{"compound": "a free-standing (011) film of 8 cation layers cut from polar orthorhombic (Pca21) Hf0.5Zr0.5O2", "system": "polar axis c, Hf and Zr in alternate planes, 1×2 cell, with 1 × (F⁻ added on the positive face and O replaced by F on the negative face) per 75 Å² cell", "method": "one-shot HSE06 on r²SCAN+rVV10 orbitals and geometries", "remark": "not checked against measurements; includes the effect of the field from its faces' net charge; rough, as the bare film leaves this phase", "formation energy per surface charge pair from the bare film and HF, with H2O as byproduct (negative values are favorable) [eV]": -0.866}
{"compound": "unsupported (001) nanosheet comprising 2 cationic layers of orthorhombic Pca21-HfO2", "system": "c as the polar axis, 1 O²⁻ taken from the negative surface and placed on the positive one per 1×2 cell of area 52 Å², polarity that of the as-cut slab", "method": "r²SCAN+rVV10", "remark": "not checked against measurements; the film left that phase as it relaxed, and what it became depends on the search; rough, as the bare film leaves this phase", "energy change relative to the bare film per pair of surface charges added (negative = favorable) [eV]": -0.175}
{"compound": "a free-standing (101) film of 8 cation layers cut from polar orthorhombic (Pca21) ZrO2", "system": "polar axis c, with 1 H2O taken up on each face per 37 Å² cell", "method": "PBEsol on r²SCAN+rVV10 geometries", "remark": "the same calculation in r2SCAN+rVV10 missed its lab check; includes the effect of the field from its faces' net charge; it may have no barrier to the lower form; only metastable", "average adsorption energy E_ads per H2O molecule, referenced to the clean slab (negative if favourable) [eV]": -1.801}